At the r2SCAN level, Rh3TaTi4 (#123) shows a ρλ along the worst axis of 23.7 ×10⁻¹⁶ Ω m².
According to r2SCAN, Ho2Mo2C3 (C2/m) has a ρλ along the worst axis of 42.6 ×10⁻¹⁶ Ω m².